Simulation summary

Calculations on inverse spinel TiMg<sub>2</sub>O<sub>4</sub> (Imma, #74) with DFT-r2SCAN yield an average electron effective mass of 1.80 m₀.

Calculations on Ru<sub>3</sub>CoAs<sub>8</sub> (P2/m, #10) with DFT-r2SCAN yield a Co-site V<sub>zz</sub> of -0.99 ×10²¹ V/m², an EFG asymmetry (Co) of 0.21, a magnitude of e²qQ/h at the Co site of 10.0 MHz and a max. NQR freq. (Co) of 2.14 MHz.

Calculations on NiKAsO<sub>4</sub> (R-3, #148) with r2SCAN+U yield a magnetization M of 0.00 μB per atom.

Calculations on monoclinic TcO<sub>2</sub> with r2SCAN shifted to the HSE06 gap yield a calculated absorption edge offset above E<sub>g</sub> of 0.05 eV, an optical absorption edge at 10 μm⁻¹ (direct transitions only) of 1.90 eV, a direct absorption coefficient at 589 nm of 16 per μm and a limiting efficiency of a 0.5-micrometre-thick solar cell based on the direct absorption spectrum of 25.8 %.

Calculations on Ru<sub>2</sub>ScSi (P4/mmm, #123) with DFT-r2SCAN yield an E<sub>form</sub> of -0.72 eV per atom.

Calculations on Ba<sub>6</sub>Sb<sub>3</sub>O (Cmc2<sub>1</sub>, #36) with r2SCAN+rVV10 yield a mean Bader atomic volume of barium of 35.4 Å3, a mean Bader atomic volume of antimony of 67.6 Å3 and a mean Bader atomic volume of oxygen of 21.9 Å3.

Calculations on Pt<sub>3</sub>Pd<sub>13</sub> (Amm2, #38) with DFT-r2SCAN yield an E<sub>form</sub> of -0.02 eV per atom.

With r2SCAN shifted to the HSE06 gap, we obtain for Cm(OH)<sub>2</sub>F (P2<sub>1</sub>/m, #11) an optical absorption edge at 1 μm⁻¹ (direct transitions only) of 6.03 eV, a calculated absorption edge offset above E<sub>g</sub> of 0.53 eV, an optical absorption edge at 10 μm⁻¹ (direct transitions only) of 6.51 eV, a direct absorption coefficient at 589 nm of 0.00 per μm and a limiting efficiency of a 0.5-micrometre-thick solar cell based on the direct absorption spectrum of 0.0 %.

With DFT-r2SCAN, we obtain for Al<sub>3</sub>RhSc<sub>2</sub>YSi<sub>2</sub> (Amm2, #38) a Drude plasma energy ħΩ_p of 2.71 eV, a √⟨v_F²⟩ of 4.15 ×10⁵ m/s, a ρλ of 29.3 ×10⁻¹⁶ Ω m², a minimum plasma frequency of 2.59 eV, a Drude plasma energy (maximum over directions) of 2.82 eV and a ρλ along the most favorable axis of 24.2 ×10⁻¹⁶ Ω m².

With DFT-r2SCAN, we obtain for HfBa<sub>7</sub>N<sub>6</sub> (Pbcn, #60) a mean Bader charge on barium atoms of 1.27 e, a mean Bader charge on hafnium atoms of 2.12 e and a mean Bader charge on nitrogen atoms of -1.84 e.

With r2SCAN+rVV10, we obtain for Ba2SrCa3Te6 (C2/m) a dE_g/dP of -68.4 meV/GPa, a calculated dE_g/d ln V of 2.55 eV, a calculated hydrostatic deformation potential of the lowest direct gap (dE/d ln V) of 2.30 eV and a bulk modulus of 37.3 GPa.

With DFT-r2SCAN, we obtain for HfNbGe (Pnma) a (ρλ)_max (worst transport axis) of 27.5 ×10⁻¹⁶ Ω m².

Calculations on GaY<sub>3</sub>Te<sub>6</sub> (Cmc2<sub>1</sub>, #36) with r2SCAN+rVV10 shifted to the HSE06 gap yield a calculated absorption edge offset above E<sub>g</sub> of 0.29 eV, an optical absorption edge at 10 μm⁻¹ (direct transitions only) of 2.48 eV, a direct absorption coefficient at 589 nm of 7.1 per μm and a limiting efficiency of a 0.5-micrometre-thick solar cell based on the direct absorption spectrum of 22.5 %.

With r2SCAN+rVV10, we obtain for C<sub>22</sub>H<sub>36</sub>N<sub>6</sub>NiO<sub>2</sub>S<sub>4</sub> (P-1, #2) an effective electron mass at 9° to the [1−10] direction of 4.9 m₀ and an effective electron mass at 17° to the [11−1] direction of 29 m₀.

With DFT-r2SCAN, we obtain for Ag<sub>2</sub>MgLa (Fm-3m, #225) an imaginary part of the dielectric constant due to interband transitions at 3 eV of 6.4 and an imaginary part of the dielectric constant due to interband transitions at 5 eV of 8.2.

Calculations on PaPtNaS<sub>3</sub> (Cmcm, #63) with DFT-r2SCAN yield a Na-site V<sub>zz</sub> of 0.27 ×10²¹ V/m², an EFG asymmetry (Na) of 0.03, a magnitude of e²qQ/h at the Na site of 0.667 MHz and a max. NQR freq. (Na) of 0.334 MHz.

Calculations on T2-Mo<sub>5</sub>SiB<sub>2</sub> with DFT-r2SCAN yield a C<sub>abs</sub>/V of a small sphere in water (400–700 nm) of 16 μm²/μm³ and a C<sub>abs</sub>/V of a small sphere in water (700–1350 nm) of 3.3 μm²/μm³.

Calculations on NbIrCsO<sub>6</sub> (Imma, #74) with DFT-HSE06 yield a calculated smallest direct gap of 1.39 eV.

Calculations on TlFeF4 (C2/c) with r2SCAN+U yield a shear modulus G of 18.0 GPa, a modulus of elasticity in tension of 46.6 GPa, a Poisson ratio of 0.29, a ρ of 6.17 g cm⁻³, a bulk modulus of 36.9 GPa and a Ranganathan–Ostoja-Starzewski anisotropy index of 5.9.

Calculations on Ga<sub>4</sub>AgPt<sub>3</sub>Ca<sub>2</sub> (P-4m2, #115) with DFT-r2SCAN yield a density of states at the Fermi energy of 0.50 per eV per atom.

With DFT-r2SCAN, we obtain for Rh<sub>5</sub>Ca<sub>12</sub> (I4/m, #87) a bare Drude plasma energy of 2.24 eV, a smallest principal value of unscreened ħω_p of 2.13 eV, a lowest plasmon energy ħω_pl of 9.43 eV, a plasmonic quality factor −ε<sub>1</sub>/ε<sub>2</sub> at 633 nm of 0.25, a solar energy absorption of an opaque layer of 44 % and a daylight transmittance of a 10 nm film of 33 %.

Calculations on PbLiRbCl<sub>6</sub> (P312, #149) with r2SCAN+rVV10 shifted to the HSE06 gap yield an optical absorption edge at 1 μm⁻¹ (direct transitions only) of 3.00 eV, a calculated absorption edge offset above E<sub>g</sub> of 0.09 eV, an optical absorption edge at 10 μm⁻¹ (direct transitions only) of 3.17 eV, a direct absorption coefficient at 589 nm of 0.00 per μm and a limiting efficiency of a 0.5-micrometre-thick solar cell based on the direct absorption spectrum of 4.7 %.

With DFT-r2SCAN, we obtain for IrTiCa<sub>2</sub>O<sub>6</sub> (P2<sub>1</sub>/c, #14) an E<sub>form</sub> of -2.65 eV per atom.

Calculations on AuNb<sub>2</sub> (Fmmm, #69) with DFT-r2SCAN yield a bare Drude plasma energy of 5.70 eV, a smallest principal value of unscreened ħω_p of 4.50 eV, a lowest plasmon energy ħω_pl of 12.55 eV, a plasmonic quality factor −ε<sub>1</sub>/ε<sub>2</sub> at 633 nm of 0.25, a solar energy absorption of an opaque layer of 35 % and a daylight transmittance of a 10 nm film of 18 %.